1. BiSI (Pnma): r²SCAN magnetic moment 0.00 μB per atom
2. PdNiP (No. 189): r²SCAN magnetic moment 0.00 μB per atom